Simulation summary

CuScTe2 [P2/m, monoclinic]
functional: HSE06+D3
calculated band gap: 0.3 eV

NaCaAu4 [F-43m, cubic]
functional: DFT-r2SCAN
ρ_ph(300 K) along the best-conducting direction (r2SCAN): 15.73 μΩ·cm
resistivity anisotropy ρ_max/ρ_min (r2SCAN): 1
phonon-limited resistivity at 77 K from the Ziman formula (r2SCAN): 3.57 μΩ·cm
r2SCAN relative temperature coefficient of the electron-phonon resistivity, d(ln ρ)/dT, at 300 K: 0.34 % per K
electron mean free time in the Drude model at 300 K: 9.7 fs
unscreened plasma frequency ω_p from the r²SCAN functional: 5.65 eV

ordered La3In0.5Al0.5 [P4/mmm, tetragonal]
functional: DFT-PBEsol
ω_ln: 7.2 meV
clean-limit London penetration depth: 82 nm
ξ_0 (clean limit): 13 nm
Fermi-surface variation of the superconducting energy gap Δ: 20 %
λ × mean-squared phonon energy: 115 meV²

SrIrSn2 [Cmcm, orthorhombic]
functional: DFT-r2SCAN
minimum eigenvalue of the electron-phonon resistivity tensor ρ_e-ph at 300 K: 18.49 μΩ·cm
resistivity anisotropy ρ_max/ρ_min: 2.48
phonon-limited resistivity at 77 K from the Ziman formula (r2SCAN): 4.98 μΩ·cm
r2SCAN relative temperature coefficient of the electron-phonon resistivity, d(ln ρ)/dT, at 300 K: 0.347 % per K
electron transport lifetime τ_tr at 300 K (Drude model, r2SCAN): 11.6 fs
unscreened plasma frequency ω_p from the r²SCAN functional: 4.11 eV

Li2Si5O11 [C2]
functional: r2SCAN+rVV10
formation energy per atom: -2.9 eV per atom

PbBiHg2F7 [P1, triclinic]
functional: DFT-HSE06
static k value: 14

ScW4Si3 [C2/m, monoclinic]
functional: a learned potential, which relaxed it where DFT didn't
MLIP-relaxed volume: 14.92 Å^3/atom
MLIP formation energy of the MLIP-relaxed structure: -0.223 eV per atom
MLIP hull distance at the MLIP-optimized geometry: 155 meV atom⁻¹

SrNi2As2 [I4/mmm]
functional: DFT-r2SCAN
solar absorptivity of a planar surface: 43 %
T_vis (daylight, 200 nm thick film): 0.0 %